DFT results

| Formula | Space group | System | Theory | Mean outward displacement of first-shell atoms from the defect site [angstrom] | Maximum host-atom displacement [angstrom] |
|---|---|---|---|---|---|
| Ti5Al2CN2 | R-3m | neutral N vacancy, 40-atom cell | r2SCAN | 0.060 | 0.064 |
| tetragonal Ag$_{5}$Y$_{2}$Mg | I4/mmm | neutral vacant Ag site ($\mathrm{Va_{Ag}}$) (next to 8 Ag, 4 Mg and 2 Y), 32-site supercell | r2SCAN | -0.047 | 0.078 |